According to DFT-PBEsol, Cd(Ga) in Sc₃Zn₇Ga₂ (C2/m) (site fraction 1/6) has an average DOS within approximately ±0.4 eV of the Fermi level of 0.623 states/eV per atom. At the DFT-HSE06 level, Se(S) (next to 1 Li) in K₂Li₂ThS₄ (C2/m) (site fraction 1/16) shows a calculated largest gap near EF of 3.461 eV and a calculated energy of the lowest unoccupied state relative to the highest occupied state of 3.461 eV.